monoclinic HfO2 (space group P21/c), Sr on Hf's site, net spin 0 μB at charge 0 and 1 μB at charge -1, in a metastable form at charge -1 by HISS (remark: one charge is never the lowest (negative U); the carrier changes its orbital on the way; one vibration describes it poorly; the host also self-traps holes; from an extrapolated curve; such barriers missed their lab check, and real ones can be far lower) → non-radiative hole-capture barrier by Marcus theory, starting from charge state -1 0.17 eV
α-quartz SiO2 (space group P3221), Pd on Si's site, net spin 2 μB at charge 0 and 1 μB at charge -1, in a metastable form at charge -1 by HSE (remark: the spin is unsure; a lower state was found; such barriers missed their lab check, and real ones can be far lower) → non-radiative hole-capture barrier by Marcus theory, starting from charge state -1 0.72 eV
2H-AlN, complex of an Al vacancy defect and an Y-on-Al substitution, total magnetic moment 2 μB for q = -1 and 1 μB for q = -2, metastable configuration at q = -1 by HSE (remark: other motions may carry the capture; the carrier moves to other atoms on the way, and a lower barrier may exist; such barriers missed their lab check, and real ones can be far lower) → non-radiative hole-capture barrier by Marcus theory, starting from charge state -2 0.73 eV
diamond cubic Si, Hf at an interstitial site, net spin moment: 3 μB for charge +1, 2 μB for charge 0 by r²SCAN (remark: the spin is unsure; such barriers missed their lab check, and real ones can be far lower) → electron capture barrier from Marcus theory (initial charge state +1) 0.14 eV, classical barrier for hole capture at charge state 0 (configuration-coordinate diagram) 1.13 eV, non-radiative hole-capture barrier by Marcus theory, starting from charge state 0 1.54 eV
beta-Ga2O3 (space group C2/m), vacancy of Ga, on the Ga site with 4 O neighbours at a mean 1.84 Å, net spin 3 μB at charge +2 and 2 μB at charge +1 by HISS (remark: the same atoms are lower as another defect; the spin is unsure; such barriers missed their lab check, and real ones can be far lower) → electron capture barrier from Marcus theory (initial charge state +2) 1.50 eV
4H-SiC, Be-on-C substitution, k configuration on the C sublattice, M(q = +1) = 3 μ_B, M(q = 0) = 2 μ_B by DD-r2SCAN (remark: one charge is never the lowest (negative U); the same atoms are lower as another defect; the spin is unsure; such barriers missed their lab check, and real ones can be far lower) → electron capture barrier from Marcus theory (initial charge state +1) 1.67 eV, non-radiative hole-capture barrier by Marcus theory, starting from charge state 0 0.32 eV
beta-Si3N4 (space group P63/m), P on N's site, on the N site with 3 Si neighbours at a mean 1.74 Å, net spin 1 μB at charge +1 and 0 μB at charge 0, in a metastable form at charge +1 by DD-r2SCAN (remark: one charge is never the lowest (negative U); one vibration describes it poorly; such barriers missed their lab check, and real ones can be far lower) → non-radiative hole-capture barrier by Marcus theory, starting from charge state 0 0.02 eV
alpha-Al₂O₃, Al vacancy defect, net spin moment: 1 μB for charge -2, 0 μB for charge -3 by DD-r2SCAN (remark: such barriers missed their lab check, and real ones can be far lower) → non-radiative hole-capture barrier by Marcus theory, starting from charge state -3 0.27 eV
monoclinic ZrO2 (space group P21/c), Co on Zr's site, net spin 5 μB at charge 0 and 4 μB at charge -1 by HISS (remark: such barriers missed their lab check, and real ones can be far lower) → electron capture barrier from Marcus theory (initial charge state 0) 1.78 eV
monoclinic ordered Hf₀.₅Zr₀.₅O₂ (space group #7), Pt-on-Hf substitution, net spin moment: 1 μB for charge +1, 0 μB for charge 0 by DD-r2SCAN (remark: the host also self-traps holes; such barriers missed their lab check, and real ones can be far lower) → non-radiative hole-capture barrier by Marcus theory, starting from charge state 0 0.03 eV
wurtzite GaN (space group #186), complex of a Ga vacancy defect and a Mn-on-Ga substitution, net spin moment: 2 μB for charge -1, 3 μB for charge -2 by HISS (remark: the spin is unsure; may be a broken-symmetry spin state; such barriers missed their lab check, and real ones can be far lower) → electron capture barrier from Marcus theory (initial charge state -1) 0.40 eV, non-radiative hole-capture barrier by Marcus theory, starting from charge state -2 0.83 eV
zincblende Si₀.₅Ge₀.₅, Mn at an interstitial site, ordered-alloy cell, N↑ − N↓ equivalent to 4 μB with defect charge +1 and 3 μB with defect charge 0 by r²SCAN (remark: the spin is unsure; the carrier changes its orbital on the way; such barriers missed their lab check, and real ones can be far lower) → electron capture barrier from Marcus theory (initial charge state +1) 0.11 eV, non-radiative hole-capture barrier by Marcus theory, starting from charge state 0 0.51 eV